Calculated properties

crystal, case, functional, remark, result
the reaction Ru(Me-amd)2(CO)2(g) + 4 NH3(g) → Ru(s) + 8 HCN(g) + 2 CO(g) + 11 H2(g), "Me-amd: N,N'-dimethylacetamidinate", optB88-vdW//rev-vdW-DF2, "this method missed its lab check, putting depositions too far uphill", reaction free energy with each gas at 1 bar (400 °C) -0.34 eV
the reaction 1/2 [RhCl(CO)2]2(g) + 1/4 Si2H6(g) → Rh(s) + 1/2 SiCl2(g) + 2 CO(g) + 3/4 H2(g), -, rev-vdW-DF2, "this method missed its lab check, putting depositions too far uphill", reaction free energy with each gas at 1 bar (200 °C) -0.26 eV; reaction free energy with each gas at 1 bar (300 °C) -0.60 eV